Calculated properties

Mg2AgAl (Cmcm) by r²SCAN → net magnetization 0.00 μ_B/atom
Hf$_{2}$Mn$_{3}$Ge (P6$_{3}$/mmc) by r²SCAN → net magnetization 0.00 μ_B/atom
Fe$_{11}$Rh$_{5}$ (P4/mmm) by r²SCAN → net magnetization 2.35 μ_B/atom
Sn$_{6}$SiO$_{8}$ (F$\bar{4}$3m) by r²SCAN+rVV10 → net magnetization 0.00 μ_B/atom
antimonselite (Sb$_{2}$Se$_{3}$) by r²SCAN+rVV10 → net magnetization 0.00 μ_B/atom
Ba7Sb3O2 (I4/mmm) by r²SCAN → net magnetization 0.00 μ_B/atom
GdMg$_{2}$Ir (Cmcm) by r²SCAN (remark: the magnetic order is undecided) → net magnetization 0.00 μ_B/atom
BaSi$_{2}$O$_{2}$N$_{2}$ (Pbcn) by r²SCAN → net magnetization 0.00 μ_B/atom
Sr3Au2Zn3 (Cmcm) by r²SCAN → net magnetization 0.00 μ_B/atom
ScGe (Pnma) by r²SCAN → net magnetization 0.00 μ_B/atom
Zr$_{3}$IrN (Cmcm) by r²SCAN → net magnetization 0.00 μ_B/atom
LaCuW2O8 (P-1) by HSE → net magnetization 0.00 μ_B/atom
SrAl$_{2}$SiO$_{3}$N$_{2}$ (P2$_{1}$2$_{1}$2$_{1}$) by r²SCAN → net magnetization 0.00 μ_B/atom
Ga$_{2}$GeTe (I$\bar{4}$2d) by HSEsol → net magnetization 0.00 μ_B/atom
Ga$_{4}$PbSb$_{2}$Te (I$\bar{4}$2m) by r²SCAN+rVV10 → net magnetization 0.00 μ_B/atom
Ba$_{8}$Y$_{3}$BiSb$_{4}$O$_{24}$ (Pm$\bar{3}$m) by r²SCAN+rVV10 → net magnetization 0.00 μ_B/atom